DFT results

G0W0 with the Bethe-Salpeter equation (from r2SCAN) gives SnP2O7 (R-3) (remark: estimated for the indirect exciton, with the direct one at 7.21 eV) a computed optical band gap (G0W0-BSE) of 6.90 eV. G0W0 with the Bethe-Salpeter equation (from r2SCAN) predicts that BiCl3 (P63/m, no. 176) (remark: estimated for the indirect exciton, with the direct one at 4.45 eV) has a computed optical band gap (G0W0-BSE) of 4.15 eV. G0W0 with the Bethe-Salpeter equation (from r2SCAN) gives Hg4B4O8·H2O (C2, no. 5) a computed optical band gap (G0W0-BSE) of 4.42 eV, a lowest direct excitonic transition energy from G₀W₀ and the Bethe–Salpeter equation of 4.46 eV and a computed exciton binding energy Eb accounted for in the optical band gap of 0.87 eV. G0W0 with the Wannier-Mott model (from r2SCAN) gives orthorhombic SrSnO3 (Pnma, no. 62) (remark: with the binding by the Wannier-Mott model) a computed optical band gap (G0W0-BSE) of 3.81 eV. When it is measured, the optical gap is 3.88 eV (orthorhombic, powder, UV-Vis reflectance). G0W0 with the Wannier-Mott model (from r2SCAN) gives YGaS2 (R3m) (remark: estimated for the indirect exciton, with the direct one at 3.08 eV, and with the binding by the Wannier-Mott model) a computed optical band gap (G0W0-BSE) of 2.08 eV.